Computed values

Crystal & Case & Theory & Remark & Result \\
\hline
bare Mo(110) slab & Si atom (bonded to N and 3 C) of intact adsorbed SiMe3(NEt2), 0.89 nm⁻² coverage & RPBE ΔSCF on r2SCAN+rVV10 geometries & not checked against measurements; the hole is probably overscreened in this small cell & core-level Si 2p3/2 binding-energy shift (relative to Si bonded to N and 3 C in gaseous SiMe3(NEt2), after adding the adsorbate-free surface's work function) 0.08 eV \\
a single Ru adatom on two layers of pseudomorphic Nb on Ta(110) & - & RPBE & not checked against measurements; the added element's arrangement is assumed & E$_d$ (hopping, easiest direction) 0.452 eV \\